Crystal  Space group  System  Method  Result
magnesium thioindate  Fd-3m  -  HSE06  theoretical energy band gap 2.75 eV
K2Mg3SiP4  C222  -  r2SCAN  average volume per atom 24.3 A^3/atom
C49 zirconium disilicide  -  -  r2SCAN  incompressibility 130 GPa
Sc-Ni-Ga compound Sc3Ni3Ga  Cmcm  (011) surface plane, NSP calculation  r2SCAN  surface formation energy 1.58 J m⁻²